Computed values

| formula | system | functional | remark | transition level above valence band of GaAs (-1/-2) [eV] | transition level below conduction band of GaAs (-1/-2) [eV] | transition level above valence band of amorphous Al2O3 (-1/-2) [eV] | transition level below conduction band of amorphous Al2O3 (-1/-2) [eV] | transition level above valence band of GaAs (-2/-3) [eV] | transition level below conduction band of GaAs (-2/-3) [eV] |
|---|---|---|---|---|---|---|---|---|---|
| vacant As site near the interface of Al2O3 with As-terminated GaAs(001) | 6.5 Å into the GaAs from interface 1, the upper As-terminated (001) face of GaAs against Al2O3, at a site bonded to 4 Ga | HSE06 | one site in one model; a metastable level; the defect moves or rebonds away from this site; not converged with the cell's size; this method missed its lab check | 1.08 | 0.16 | 5.02 | 0.42 | 0.55 | 0.70 |